Computed values

## monoclinic Ca2Zr3O8 [#12]
r2SCAN shifted to the HSE06 gap results
refractive index at 589 nm nearly normal to the bc plane: 1.87
refractive index (589 nm, 5° from c): 1.97
index of refraction for b-polarized light (589 nm): 1.98

## orthorhombic La2AgGaS5 [#36]
r2SCAN shifted to the HSE06 gap results
refractive index at 589 nm for light polarized along a: 2.88
index of refraction for b-polarized light (589 nm): 2.88
n (E ∥ c, λ = 589 nm): 2.89

## rhombohedral Na2AgRhBr6 [#146]
r2SCAN+rVV10 shifted to the HSE06 gap results
real part of the refractive index at 589 nm with the electric field perpendicular to c: 2.51
n (E ∥ c, λ = 589 nm): 2.57

## triclinic KPuGe2Br8 [#2]
r2SCAN+rVV10 shifted to the HSE06 gap results
n (λ = 589 nm, E at 38° to a): 1.91
refractive index (589 nm, 17° from c): 1.97
refractive index at 589 nm in a direction 39° from the b axis: 2.03